Calculated properties

- O vacancy with 2 added F atoms near the amorphous HfO2/amorphous SiO2 interface, 2.0 Å into the a-HfO2 from interface 1: HSE06 (remark: one site in one model; a metastable level; the glass itself may hold the carrier; this method missed its lab check) (+1/0) charge transition level above the a-HfO2 VBM 0.61 eV